Computed values

orthorhombic TiNiSi, O interstitial (O_i) by r2SCAN -> Eb of one added O atom 1.92 eV, relaxation volume Ω_rel of an interstitial oxygen atom 8.5 Å3, total magnetic moment of the cell with one extra O atom relative to the pristine cell 0.00 Bohr magnetons
monoclinic Cs5GdO4 in Cm, O self-interstitial (O_i) by r2SCAN -> Eb of one added O atom 0.93 eV, relaxation volume Ω_rel of an interstitial oxygen atom 7.2 Å3, total magnetic moment of the cell with one extra O atom relative to the pristine cell 0.00 Bohr magnetons
monoclinic Ba2GdAlO5 in P2_1/m, O self-interstitial (O_i) by r2SCAN -> Eb of one added O atom -0.35 eV, relaxation volume Ω_rel of an interstitial oxygen atom 6.7 Å3, total magnetic moment of the cell with one extra O atom relative to the pristine cell 0.00 Bohr magnetons
orthorhombic tripotassium phosphate in Pnma, O self-interstitial (O_i) by r2SCAN -> Eb of one added O atom -1.02 eV, relaxation volume Ω_rel of an interstitial oxygen atom 10.7 Å3, total magnetic moment of the cell with one extra O atom relative to the pristine cell 0.00 Bohr magnetons